According to DFT (r2SCAN), BaMg₄Au₄ (P4₂/nmc) has a unscreened plasma energy of free electrons of 4.38 eV, a lowest plasmon of 8.05 eV, a plasmonic quality −ε1/ε2 at 633 nm of 1.1, a sunlight absorbed by an opaque piece of 28 %, a daylight through a 10 nm film of 34 % and a width of hyperbolic range of 0.00 eV.
At the DFT (r2SCAN) level, Sc₂RhGa₅ (I4/mmm) shows a nearest neighbours (Ga–Ga) of 2.83 Å, a nearest neighbours (Sc–Ga) of 2.83 Å and a nearest neighbours (Sc–Rh) of 2.83 Å.
At the DFT (r2SCAN) level, VNi5Ir6 (Immm) shows an energy of formation of -0.11 eV per atom.
At the hybrid DFT (HSE06) level, LiTl₃Mo₂O₈ (P6₃mc) shows a calculated band gap of 4.70 eV.